Relaxed structures from a DFT study of B at the Σ7 (111) twist grain boundary in fcc Cu

They can include metastable forms and reference structures, such as a clean host or a free molecule. Learned potentials proposed many of the starting structures, and made any amorphous part.

A slab (Cu272), relaxed in r2SCAN with the first 42 atoms held:
272
Lattice="10.0342 5.7932 0 -10.0342 5.7932 0 0 0 37.83" pbc="T T F"
Cu -1.197 1.985 16.758
Cu 1.238 2.7 16.771
Cu -3.12 3.576 16.844
Cu 3.57 3.576 16.844
Cu -7.377 4.401 16.824
Cu -0.688 4.401 16.824
Cu 6.002 4.401 16.824
Cu -5.055 5.262 16.818
Cu 1.634 5.262 16.818
Cu 8.324 5.262 16.818
Cu -9.39 6.02 16.764
Cu -2.7 6.02 16.764
Cu 3.989 6.02 16.764
Cu -6.956 6.857 16.823
Cu -0.267 6.857 16.823
Cu 6.422 6.857 16.823
Cu -4.541 7.778 16.758
Cu 2.148 7.778 16.758
Cu -2.107 8.493 16.771
Cu 4.583 8.493 16.771
Cu 0.225 9.37 16.844
Cu -6.488 5.547 18.933
Cu 0.201 5.547 18.933
Cu 6.891 5.547 18.933
Cu -1.233 1.346 19.019
Cu -3.642 2.269 18.953
Cu 3.047 2.269 18.953
Cu 0.613 3.101 19.006
Cu -1.733 3.868 18.957
Cu 4.956 3.868 18.957
Cu -4.057 4.72 18.957
Cu 2.632 4.72 18.957
Cu -8.827 6.426 19.011
Cu -2.138 6.426 19.011
Cu 4.552 6.426 19.011
Cu -4.577 7.139 19.019
Cu 2.112 7.139 19.019
Cu -0.297 8.062 18.953
Cu -2.732 8.894 19.006
Cu 3.957 8.894 19.006
Cu 1.612 9.661 18.957
Cu -0.712 10.513 18.957
Cu 0.218 1.642 6.51
Cu -4.082 2.469 6.511
Cu 2.607 2.47 6.511
Cu -1.693 3.297 6.511
Cu 4.996 3.297 6.511
Cu -5.993 4.125 6.511
Cu 0.696 4.125 6.511
Cu -3.604 4.952 6.511
Cu 3.085 4.952 6.511
Cu -7.904 5.78 6.511
Cu -1.215 5.779 6.512
Cu 5.474 5.779 6.511
Cu -5.516 6.607 6.511
Cu 1.174 6.607 6.511
Cu 7.863 6.607 6.511
Cu -3.126 7.435 6.51
Cu 3.563 7.435 6.51
Cu -0.737 8.263 6.511
Cu 1.652 9.09 6.511
Cu -2.649 9.918 6.512
Cu -0.259 10.745 6.511
Cu -0.738 0.536 8.552
Cu 1.651 1.364 8.553
Cu -2.65 2.192 8.554
Cu -0.26 3.019 8.552
Cu -4.56 3.847 8.554
Cu 2.129 3.847 8.554
Cu -2.171 4.674 8.554
Cu 4.518 4.674 8.554
Cu -6.472 5.502 8.554
Cu 0.218 5.502 8.554
Cu 6.907 5.502 8.554
Cu -4.082 6.329 8.552
Cu 2.607 6.329 8.552
Cu -1.694 7.157 8.553
Cu 4.996 7.157 8.553
Cu -5.994 7.985 8.554
Cu 0.695 7.985 8.554
Cu -3.605 8.812 8.553
Cu 3.085 8.812 8.552
Cu -1.215 9.64 8.554
Cu 1.173 10.467 8.554
Cu -1.215 1.913 10.608
Cu 1.175 2.742 10.609
Cu -3.125 3.569 10.612
Cu 3.564 3.569 10.612
Cu -7.425 4.395 10.611
Cu -0.736 4.395 10.611
Cu 5.954 4.395 10.611
Cu -5.036 5.225 10.61
Cu 1.654 5.225 10.61
Cu 8.343 5.225 10.61
Cu -9.336 6.051 10.609
Cu -2.647 6.051 10.608
Cu 4.042 6.051 10.608
Cu -6.949 6.879 10.611
Cu -0.26 6.879 10.611
Cu 6.43 6.88 10.611
Cu -4.559 7.707 10.608
Cu 2.13 7.707 10.608
Cu -2.169 8.535 10.609
Cu 4.52 8.535 10.608
Cu 0.219 9.362 10.612
Cu 0.222 1.642 12.666
Cu -4.081 2.472 12.677
Cu 2.608 2.472 12.677
Cu -1.689 3.294 12.675
Cu 5 3.294 12.676
Cu -5.985 4.128 12.673
Cu 0.704 4.128 12.673
Cu -3.598 4.953 12.676
Cu 3.092 4.953 12.676
Cu -7.901 5.775 12.673
Cu -1.212 5.775 12.673
Cu 5.478 5.776 12.673
Cu -5.516 6.61 12.672
Cu 1.173 6.61 12.672
Cu 7.863 6.61 12.672
Cu -3.123 7.435 12.666
Cu 3.567 7.435 12.666
Cu -0.736 8.265 12.677
Cu 1.655 9.088 12.676
Cu -2.64 9.921 12.673
Cu -0.253 10.746 12.676
Cu -0.741 0.545 14.724
Cu 1.657 1.352 14.726
Cu -2.657 2.195 14.745
Cu -0.239 3.027 14.724
Cu -4.545 3.86 14.749
Cu 2.144 3.86 14.748
Cu -2.157 4.661 14.746
Cu 4.532 4.661 14.745
Cu -6.466 5.505 14.738
Cu 0.224 5.505 14.738
Cu 6.913 5.505 14.738
Cu -4.086 6.338 14.724
Cu 2.604 6.338 14.724
Cu -1.688 7.146 14.726
Cu 5.001 7.145 14.726
Cu -6.001 7.989 14.745
Cu 0.688 7.989 14.745
Cu -3.584 8.82 14.724
Cu 3.106 8.82 14.724
Cu -1.201 9.653 14.749
Cu 1.187 10.454 14.745
Cu -3.145 3.614 21.04
Cu 3.545 3.613 21.041
Cu -5.528 4.457 21.03
Cu 1.162 4.456 21.031
Cu -7.916 5.261 21.031
Cu -1.226 5.26 21.03
Cu 5.463 5.259 21.03
Cu -6.029 6.924 21.035
Cu 0.662 6.924 21.034
Cu 7.35 6.923 21.033
Cu 0.199 9.407 21.041
Cu -2.183 10.249 21.031
Cu -0.267 0.299 21.054
Cu 1.631 1.975 21.054
Cu -0.766 2.781 21.053
Cu -3.611 6.091 21.054
Cu 3.079 6.092 21.054
Cu -1.714 7.767 21.053
Cu 4.975 7.769 21.052
Cu -4.112 8.574 21.053
Cu 2.578 8.575 21.052
Cu 0.198 1.682 23.114
Cu -2.195 2.507 23.106
Cu -4.581 3.343 23.106
Cu 2.109 3.342 23.111
Cu -6.967 4.166 23.104
Cu -0.277 4.163 23.104
Cu 6.41 4.163 23.104
Cu -2.665 4.989 23.107
Cu 4.024 4.989 23.108
Cu -5.06 5.823 23.105
Cu 1.632 5.822 23.105
Cu 8.319 5.822 23.104
Cu -7.451 6.646 23.108
Cu -0.76 6.645 23.105
Cu 5.927 6.645 23.102
Cu -3.149 7.474 23.114
Cu 3.542 7.476 23.113
Cu -5.541 8.3 23.111
Cu 1.149 8.301 23.108
Cu -1.237 9.135 23.108
Cu 0.679 10.784 23.108
Cu -1.238 1.405 25.172
Cu -3.628 2.232 25.168
Cu 3.061 2.233 25.182
Cu 0.676 3.059 25.178
Cu -1.713 3.885 25.17
Cu 4.973 3.886 25.176
Cu -4.104 4.718 25.17
Cu 2.587 4.716 25.177
Cu -6.493 5.546 25.175
Cu 0.199 5.541 25.17
Cu 6.883 5.543 25.168
Cu -8.883 6.372 25.179
Cu -2.192 6.369 25.174
Cu 4.496 6.37 25.171
Cu -4.584 7.197 25.179
Cu 2.107 7.2 25.174
Cu -0.283 8.026 25.172
Cu -2.674 8.853 25.174
Cu 4.019 8.856 25.172
Cu 1.63 9.684 25.172
Cu -0.761 10.51 25.172
Cu -0.287 0.3 27.239
Cu -0.762 2.78 27.238
Cu -3.152 3.609 27.231
Cu -5.54 4.44 27.237
Cu 1.152 4.433 27.241
Cu -7.928 5.271 27.241
Cu -1.238 5.262 27.234
Cu 5.445 5.266 27.237
Cu -3.63 6.091 27.239
Cu 3.06 6.094 27.239
Cu 0.67 6.919 27.236
Cu 7.358 6.921 27.231
Cu -1.72 7.748 27.237
Cu 4.97 7.748 27.233
Cu -4.115 8.574 27.243
Cu 2.582 8.579 27.235
Cu 0.193 9.405 27.236
Cu -2.201 10.23 27.234
Cu 1.628 1.955 27.252
Cu 3.535 3.607 27.251
Cu -6.022 6.922 27.252
Cu 0.204 1.676 29.3
Cu -2.194 2.501 29.29
Cu -4.584 3.33 29.29
Cu 2.12 3.313 29.336
Cu -6.976 4.161 29.289
Cu -0.279 4.158 29.289
Cu 6.404 4.153 29.29
Cu -2.671 4.983 29.291
Cu 4.013 4.976 29.299
Cu -5.068 5.82 29.3
Cu 1.626 5.81 29.29
Cu 8.314 5.812 29.291
Cu -0.764 6.64 29.293
Cu 5.927 6.64 29.29
Cu -7.443 6.662 29.337
Cu -3.153 7.47 29.291
Cu 3.54 7.471 29.292
Cu -5.562 8.291 29.337
Cu 1.151 8.294 29.293
Cu -1.238 9.125 29.293
Cu 0.675 10.779 29.29
Cu -1.239 1.398 31.336
Cu -3.627 2.226 31.331
Cu 0.648 3.06 31.311
Cu -1.723 3.884 31.335
Cu 4.992 3.901 31.311
Cu -4.103 4.707 31.336
Cu 2.58 4.736 31.312
Cu -6.486 5.51 31.312
Cu 0.196 5.536 31.336
Cu 6.891 5.542 31.335
Cu -8.903 6.347 31.312
Cu -2.185 6.363 31.337
Cu 4.497 6.366 31.336
Cu -4.558 7.182 31.312
Cu 2.104 7.199 31.337
Cu -0.282 8.019 31.334
Cu -2.671 8.847 31.336
Cu 4.02 8.839 31.336
Cu 1.629 9.675 31.336
Cu -0.765 10.495 31.337

A slab (BCu273), relaxed in r2SCAN with the first 42 atoms held:
274
Lattice="10.0342 5.7932 0 -10.0342 5.7932 0 0 0 37.83" pbc="T T F"
Cu -1.196 1.985 16.758
Cu 1.238 2.7 16.771
Cu -3.12 3.577 16.845
Cu 3.57 3.576 16.845
Cu -7.377 4.401 16.824
Cu -0.688 4.401 16.824
Cu 6.002 4.401 16.824
Cu -5.055 5.263 16.818
Cu 1.634 5.263 16.818
Cu 8.324 5.262 16.818
Cu -9.389 6.02 16.764
Cu -2.7 6.02 16.764
Cu 3.989 6.02 16.764
Cu -6.956 6.858 16.823
Cu -0.267 6.858 16.823
Cu 6.422 6.858 16.823
Cu -4.541 7.778 16.758
Cu 2.148 7.778 16.758
Cu -2.107 8.493 16.771
Cu 4.583 8.493 16.771
Cu 0.225 9.37 16.845
Cu -6.488 5.548 18.933
Cu 0.201 5.548 18.933
Cu 6.891 5.547 18.933
Cu -1.233 1.346 19.019
Cu -3.642 2.269 18.954
Cu 3.047 2.269 18.954
Cu 0.613 3.101 19.006
Cu -1.733 3.868 18.957
Cu 4.956 3.868 18.957
Cu -4.057 4.72 18.957
Cu 2.633 4.72 18.957
Cu -8.827 6.426 19.011
Cu -2.138 6.426 19.011
Cu 4.552 6.426 19.011
Cu -4.577 7.139 19.019
Cu 2.112 7.139 19.019
Cu -0.297 8.062 18.954
Cu -2.732 8.894 19.006
Cu 3.957 8.894 19.006
Cu 1.612 9.661 18.957
Cu -0.712 10.513 18.957
Cu -5.076 6.554 5.496
Cu -3.509 4.931 6.439
Cu -3.018 7.43 6.446
Cu 0.197 1.642 6.5
Cu -4.08 2.482 6.504
Cu 2.597 2.465 6.476
Cu 4.996 3.147 6.51
Cu -1.671 3.286 6.503
Cu 0.717 4.121 6.504
Cu -5.938 4.305 6.52
Cu 3.108 4.944 6.508
Cu 5.473 5.742 6.508
Cu -7.947 5.779 6.478
Cu -1.159 5.774 6.498
Cu 1.216 6.609 6.506
Cu 7.851 6.597 6.507
Cu 3.595 7.476 6.506
Cu -0.69 8.266 6.506
Cu 1.682 9.102 6.511
Cu -2.657 9.899 6.509
Cu -0.269 10.739 6.507
B -6.189 6.698 7.036
Cu -4.168 6.339 8.433
Cu -0.738 0.531 8.544
Cu -2.64 2.191 8.544
Cu -0.255 3.025 8.547
Cu -4.541 3.851 8.544
Cu 2.134 3.859 8.55
Cu -2.179 4.685 8.534
Cu 4.53 4.652 8.54
Cu 6.91 5.492 8.548
Cu 2.629 6.338 8.543
Cu -1.703 7.146 8.537
Cu 5.01 7.152 8.539
Cu -3.595 8.792 8.548
Cu 3.103 8.825 8.539
Cu 1.641 1.366 8.559
Cu -6.505 5.487 8.649
Cu 0.228 5.505 8.55
Cu -6.015 7.996 8.626
Cu 0.704 7.975 8.552
Cu -1.217 9.627 8.551
Cu 1.162 10.452 8.554
Cu -1.208 1.913 10.6
Cu 1.179 2.748 10.606
Cu -3.119 3.569 10.603
Cu 3.562 3.583 10.631
Cu -7.437 4.382 10.638
Cu -0.738 4.4 10.599
Cu 5.954 4.389 10.604
Cu -5.03 5.223 10.622
Cu 1.655 5.233 10.604
Cu 8.344 5.222 10.604
Cu -9.335 6.048 10.607
Cu -2.67 6.054 10.569
Cu 4.049 6.055 10.597
Cu -0.267 6.88 10.605
Cu 6.434 6.878 10.601
Cu -4.557 7.702 10.616
Cu 2.133 7.706 10.601
Cu -2.171 8.529 10.605
Cu 4.524 8.54 10.597
Cu 0.214 9.355 10.612
Cu -6.962 6.885 10.668
Cu 0.224 1.642 12.664
Cu -4.08 2.472 12.669
Cu 2.604 2.48 12.695
Cu -1.688 3.293 12.669
Cu 4.999 3.294 12.681
Cu -5.986 4.126 12.679
Cu 0.702 4.132 12.668
Cu -3.595 4.951 12.672
Cu 3.09 4.961 12.678
Cu -7.908 5.771 12.693
Cu -1.22 5.775 12.66
Cu 5.478 5.773 12.665
Cu -5.514 6.608 12.686
Cu 1.17 6.612 12.668
Cu 7.865 6.61 12.667
Cu -3.123 7.431 12.663
Cu 3.567 7.438 12.658
Cu -0.74 8.263 12.676
Cu 1.649 9.081 12.685
Cu -2.643 9.919 12.667
Cu -0.255 10.744 12.675
Cu -0.742 0.544 14.722
Cu 1.655 1.353 14.732
Cu -2.657 2.195 14.742
Cu -0.239 3.027 14.72
Cu -4.544 3.859 14.747
Cu -2.157 4.659 14.742
Cu 4.532 4.663 14.746
Cu -6.466 5.504 14.744
Cu 0.22 5.506 14.731
Cu 6.913 5.505 14.734
Cu -4.084 6.336 14.726
Cu 2.602 6.342 14.722
Cu -1.689 7.144 14.724
Cu 5.001 7.145 14.721
Cu 0.684 7.986 14.747
Cu -3.583 8.82 14.723
Cu 3.106 8.819 14.726
Cu -1.203 9.652 14.747
Cu 2.142 3.865 14.753
Cu -6.002 7.989 14.751
Cu 1.185 10.452 14.752
Cu -3.145 3.612 21.041
Cu 3.545 3.612 21.04
Cu -5.528 4.455 21.031
Cu 1.162 4.455 21.032
Cu -7.916 5.258 21.03
Cu -1.226 5.258 21.031
Cu 5.464 5.258 21.031
Cu -6.028 6.922 21.034
Cu 0.661 6.922 21.034
Cu 7.351 6.922 21.035
Cu 0.2 9.405 21.041
Cu -2.183 10.248 21.031
Cu -0.266 0.297 21.055
Cu 1.631 1.973 21.053
Cu -0.766 2.779 21.053
Cu -3.611 6.09 21.055
Cu 3.079 6.091 21.055
Cu -1.714 7.766 21.053
Cu 4.976 7.766 21.053
Cu -4.111 8.573 21.053
Cu 2.578 8.573 21.053
Cu 0.197 1.679 23.114
Cu -2.196 2.504 23.108
Cu -4.581 3.339 23.108
Cu 2.109 3.339 23.108
Cu -6.967 4.161 23.104
Cu -0.278 4.161 23.104
Cu 6.412 4.161 23.104
Cu -2.665 4.987 23.108
Cu 4.024 4.987 23.108
Cu -5.059 5.82 23.105
Cu 1.63 5.82 23.105
Cu 8.32 5.82 23.105
Cu -7.451 6.643 23.104
Cu -0.761 6.643 23.105
Cu 5.928 6.643 23.105
Cu -3.147 7.472 23.114
Cu 3.542 7.472 23.114
Cu -5.54 8.297 23.108
Cu 1.149 8.297 23.108
Cu -1.236 9.132 23.107
Cu 0.68 10.78 23.108
Cu -1.238 1.401 25.175
Cu -3.628 2.228 25.173
Cu 3.062 2.228 25.173
Cu 0.674 3.057 25.175
Cu -1.714 3.883 25.173
Cu 4.976 3.882 25.173
Cu -4.103 4.712 25.173
Cu 2.586 4.712 25.173
Cu -6.493 5.539 25.171
Cu 0.196 5.539 25.171
Cu 6.885 5.539 25.171
Cu -8.882 6.365 25.174
Cu -2.193 6.366 25.175
Cu 4.497 6.366 25.175
Cu -4.583 7.194 25.175
Cu 2.107 7.194 25.176
Cu -0.283 8.022 25.173
Cu -2.67 8.85 25.175
Cu 4.019 8.85 25.175
Cu 1.631 9.675 25.173
Cu -0.759 10.505 25.173
Cu -0.286 0.295 27.24
Cu 1.626 1.95 27.239
Cu -0.763 2.777 27.24
Cu -3.152 3.605 27.238
Cu 3.537 3.605 27.238
Cu -5.542 4.433 27.238
Cu 1.148 4.433 27.239
Cu -7.93 5.26 27.238
Cu -1.241 5.26 27.239
Cu 5.448 5.26 27.239
Cu -3.631 6.088 27.24
Cu 3.059 6.088 27.24
Cu -6.02 6.916 27.239
Cu 0.669 6.915 27.239
Cu 7.359 6.915 27.238
Cu -1.719 7.743 27.24
Cu 4.97 7.743 27.24
Cu -4.108 8.571 27.24
Cu 2.582 8.571 27.24
Cu 0.192 9.398 27.238
Cu -2.197 10.226 27.238
Cu 0.194 1.669 29.298
Cu -2.195 2.496 29.297
Cu -4.584 3.324 29.298
Cu 2.105 3.324 29.298
Cu -6.973 4.152 29.298
Cu -0.284 4.151 29.298
Cu 6.405 4.151 29.298
Cu -2.673 4.979 29.298
Cu 4.016 4.979 29.298
Cu -5.062 5.807 29.298
Cu 1.627 5.807 29.298
Cu 8.316 5.807 29.298
Cu -7.451 6.634 29.298
Cu -0.762 6.634 29.298
Cu 5.928 6.634 29.298
Cu -3.151 7.462 29.299
Cu 3.539 7.462 29.299
Cu -5.54 8.289 29.298
Cu 1.149 8.289 29.298
Cu -1.24 9.117 29.297
Cu 0.672 10.772 29.297
Cu -1.238 1.392 31.34
Cu -3.627 2.219 31.34
Cu 3.063 2.219 31.34
Cu 0.674 3.047 31.34
Cu -1.716 3.874 31.34
Cu 4.974 3.874 31.34
Cu -4.104 4.702 31.34
Cu 2.585 4.702 31.34
Cu -6.494 5.53 31.34
Cu 0.196 5.53 31.341
Cu 6.885 5.529 31.34
Cu -8.883 6.357 31.34
Cu -2.193 6.357 31.34
Cu 4.496 6.357 31.341
Cu -4.583 7.185 31.341
Cu 2.107 7.185 31.341
Cu -0.282 8.013 31.34
Cu -2.671 8.84 31.34
Cu 4.019 8.84 31.341
Cu 1.629 9.668 31.34
Cu -0.76 10.495 31.339

A slab (BCu273), relaxed in r2SCAN with the first 42 atoms held:
274
Lattice="10.0342 5.7932 0 -10.0342 5.7932 0 0 0 37.83" pbc="T T F"
Cu -1.196 1.985 16.758
Cu 1.238 2.7 16.771
Cu -3.12 3.577 16.845
Cu 3.57 3.576 16.845
Cu -7.377 4.401 16.824
Cu -0.688 4.401 16.824
Cu 6.002 4.401 16.824
Cu -5.055 5.263 16.818
Cu 1.634 5.263 16.818
Cu 8.324 5.262 16.818
Cu -9.389 6.02 16.764
Cu -2.7 6.02 16.764
Cu 3.989 6.02 16.764
Cu -6.956 6.858 16.823
Cu -0.267 6.858 16.823
Cu 6.422 6.858 16.823
Cu -4.541 7.778 16.758
Cu 2.148 7.778 16.758
Cu -2.107 8.493 16.771
Cu 4.583 8.493 16.771
Cu 0.225 9.37 16.845
Cu -6.488 5.548 18.933
Cu 0.201 5.548 18.933
Cu 6.891 5.547 18.933
Cu -1.233 1.346 19.019
Cu -3.642 2.269 18.954
Cu 3.047 2.269 18.954
Cu 0.613 3.101 19.006
Cu -1.733 3.868 18.957
Cu 4.956 3.868 18.957
Cu -4.057 4.72 18.957
Cu 2.633 4.72 18.957
Cu -8.827 6.426 19.011
Cu -2.138 6.426 19.011
Cu 4.552 6.426 19.011
Cu -4.577 7.139 19.019
Cu 2.112 7.139 19.019
Cu -0.297 8.062 18.954
Cu -2.732 8.894 19.006
Cu 3.957 8.894 19.006
Cu 1.612 9.661 18.957
Cu -0.712 10.513 18.957
Cu -5.091 6.478 5.495
Cu -3.51 4.905 6.446
Cu -3.03 7.409 6.438
Cu 0.198 1.631 6.501
Cu -4.076 2.458 6.503
Cu 2.566 2.483 6.481
Cu 4.974 3.094 6.524
Cu -1.671 3.271 6.504
Cu 0.704 4.123 6.507
Cu -5.935 4.242 6.505
Cu 3.103 4.94 6.512
Cu 5.472 5.72 6.509
Cu -7.907 5.784 6.476
Cu -1.166 5.767 6.498
Cu 1.21 6.605 6.507
Cu 7.854 6.58 6.508
Cu 3.593 7.459 6.505
Cu -0.695 8.259 6.504
Cu 1.683 9.098 6.508
Cu -2.66 9.882 6.51
Cu -0.256 10.734 6.505
B -6.17 6.78 7.035
Cu -4.165 6.342 8.434
Cu -0.737 0.526 8.545
Cu -2.64 2.185 8.545
Cu -0.255 3.021 8.548
Cu -4.541 3.846 8.542
Cu 4.528 4.649 8.541
Cu -2.178 4.681 8.536
Cu 6.91 5.486 8.548
Cu 2.626 6.337 8.545
Cu -1.705 7.146 8.533
Cu 5.009 7.145 8.539
Cu -3.594 8.79 8.548
Cu 3.104 8.823 8.537
Cu -1.214 9.626 8.549
Cu 1.17 10.454 8.547
Cu 1.642 1.362 8.559
Cu 2.128 3.862 8.557
Cu -6.493 5.494 8.618
Cu 0.224 5.506 8.552
Cu 0.704 7.976 8.55
Cu -6.02 8.005 8.656
Cu -1.208 1.911 10.601
Cu 1.179 2.746 10.608
Cu -3.119 3.567 10.603
Cu 3.559 3.587 10.643
Cu -7.432 4.386 10.626
Cu -0.737 4.398 10.601
Cu 5.952 4.387 10.604
Cu -5.03 5.223 10.613
Cu 1.653 5.235 10.608
Cu 8.343 5.221 10.604
Cu -9.336 6.046 10.607
Cu -2.668 6.054 10.568
Cu 4.048 6.054 10.599
Cu -0.267 6.881 10.604
Cu 6.433 6.876 10.601
Cu -4.554 7.702 10.623
Cu 2.132 7.708 10.601
Cu -2.169 8.529 10.604
Cu 4.524 8.539 10.596
Cu 0.217 9.357 10.609
Cu -6.962 6.879 10.668
Cu 0.223 1.641 12.665
Cu -4.081 2.471 12.668
Cu 2.604 2.478 12.697
Cu -1.688 3.293 12.67
Cu 4.999 3.293 12.685
Cu -5.985 4.126 12.675
Cu 0.703 4.131 12.67
Cu -3.595 4.951 12.669
Cu 3.089 4.963 12.684
Cu -7.908 5.769 12.691
Cu -1.219 5.775 12.659
Cu 5.477 5.773 12.666
Cu -5.513 6.607 12.686
Cu 1.17 6.613 12.668
Cu 7.864 6.609 12.667
Cu -3.121 7.43 12.665
Cu 3.567 7.439 12.658
Cu -0.739 8.264 12.674
Cu 1.651 9.084 12.681
Cu -2.643 9.918 12.667
Cu -0.255 10.743 12.674
Cu -0.742 0.544 14.722
Cu 1.654 1.352 14.732
Cu -2.657 2.195 14.742
Cu -0.24 3.027 14.721
Cu -4.544 3.859 14.746
Cu -2.157 4.66 14.742
Cu 4.532 4.663 14.748
Cu -6.466 5.503 14.743
Cu 0.221 5.506 14.732
Cu 6.913 5.505 14.734
Cu -4.083 6.336 14.725
Cu 2.602 6.343 14.723
Cu -1.688 7.144 14.724
Cu 5.001 7.145 14.721
Cu 0.685 7.987 14.745
Cu -3.583 8.819 14.724
Cu 3.106 8.819 14.724
Cu -1.203 9.652 14.746
Cu 2.142 3.864 14.754
Cu -6.001 7.989 14.752
Cu 1.184 10.451 14.751
Cu -3.145 3.612 21.041
Cu 3.545 3.612 21.04
Cu -5.528 4.454 21.031
Cu 1.162 4.454 21.031
Cu -7.916 5.258 21.03
Cu -1.226 5.258 21.03
Cu 5.464 5.258 21.031
Cu -6.028 6.922 21.034
Cu 0.661 6.921 21.034
Cu 7.351 6.922 21.035
Cu 0.2 9.405 21.041
Cu -2.183 10.248 21.031
Cu -0.266 0.297 21.055
Cu 1.631 1.973 21.053
Cu -0.766 2.779 21.053
Cu -3.611 6.09 21.054
Cu 3.079 6.09 21.055
Cu -1.714 7.766 21.053
Cu 4.976 7.766 21.053
Cu -4.111 8.573 21.053
Cu 2.578 8.572 21.053
Cu 0.197 1.679 23.114
Cu -2.196 2.504 23.108
Cu -4.581 3.339 23.108
Cu 2.109 3.339 23.108
Cu -6.967 4.161 23.104
Cu -0.278 4.161 23.104
Cu 6.412 4.161 23.104
Cu -2.665 4.986 23.108
Cu 4.024 4.986 23.108
Cu -5.059 5.819 23.105
Cu 1.63 5.819 23.105
Cu 8.32 5.819 23.105
Cu -7.451 6.642 23.104
Cu -0.761 6.643 23.105
Cu 5.928 6.642 23.105
Cu -3.148 7.472 23.114
Cu 3.542 7.472 23.114
Cu -5.54 8.297 23.108
Cu 1.149 8.297 23.108
Cu -1.236 9.132 23.107
Cu 0.679 10.779 23.108
Cu -1.238 1.4 25.175
Cu -3.628 2.228 25.173
Cu 3.062 2.227 25.172
Cu 0.674 3.056 25.175
Cu -1.714 3.882 25.173
Cu 4.975 3.882 25.173
Cu -4.104 4.712 25.173
Cu 2.586 4.712 25.173
Cu -6.494 5.538 25.171
Cu 0.196 5.538 25.171
Cu 6.885 5.538 25.171
Cu -8.882 6.365 25.174
Cu -2.193 6.365 25.175
Cu 4.497 6.365 25.175
Cu -4.583 7.193 25.175
Cu 2.107 7.193 25.175
Cu -0.283 8.021 25.173
Cu -2.67 8.849 25.174
Cu 4.019 8.849 25.175
Cu 1.631 9.675 25.173
Cu -0.759 10.505 25.173
Cu -0.286 0.294 27.239
Cu 1.626 1.949 27.239
Cu -0.763 2.777 27.24
Cu -3.153 3.604 27.238
Cu 3.537 3.604 27.238
Cu -5.542 4.433 27.238
Cu 1.148 4.432 27.238
Cu -7.93 5.259 27.238
Cu -1.241 5.259 27.239
Cu 5.448 5.259 27.239
Cu -3.631 6.087 27.239
Cu 3.059 6.087 27.24
Cu -6.02 6.915 27.238
Cu 0.669 6.915 27.238
Cu 7.359 6.915 27.238
Cu -1.719 7.742 27.24
Cu 4.97 7.742 27.24
Cu -4.108 8.57 27.24
Cu 2.581 8.57 27.24
Cu 0.192 9.398 27.238
Cu -2.197 10.225 27.238
Cu 0.194 1.668 29.298
Cu -2.196 2.495 29.297
Cu -4.585 3.323 29.298
Cu 2.105 3.323 29.297
Cu -6.973 4.151 29.298
Cu -0.284 4.151 29.298
Cu 6.405 4.151 29.298
Cu -2.673 4.978 29.297
Cu 4.016 4.978 29.298
Cu -5.062 5.806 29.298
Cu 1.627 5.806 29.298
Cu 8.316 5.806 29.297
Cu -7.451 6.633 29.298
Cu -0.762 6.633 29.298
Cu 5.927 6.633 29.298
Cu -3.151 7.461 29.299
Cu 3.538 7.461 29.299
Cu -5.54 8.289 29.297
Cu 1.149 8.289 29.298
Cu -1.24 9.116 29.297
Cu 0.672 10.771 29.297
Cu -1.238 1.391 31.34
Cu -3.627 2.219 31.34
Cu 3.063 2.219 31.34
Cu 0.674 3.046 31.34
Cu -1.716 3.874 31.34
Cu 4.973 3.874 31.34
Cu -4.105 4.701 31.34
Cu 2.585 4.701 31.34
Cu -6.494 5.529 31.34
Cu 0.195 5.529 31.34
Cu 6.885 5.529 31.34
Cu -8.883 6.356 31.34
Cu -2.194 6.356 31.34
Cu 4.496 6.356 31.34
Cu -4.583 7.184 31.34
Cu 2.107 7.184 31.34
Cu -0.282 8.012 31.34
Cu -2.671 8.839 31.34
Cu 4.018 8.839 31.34
Cu 1.629 9.667 31.34
Cu -0.76 10.494 31.339
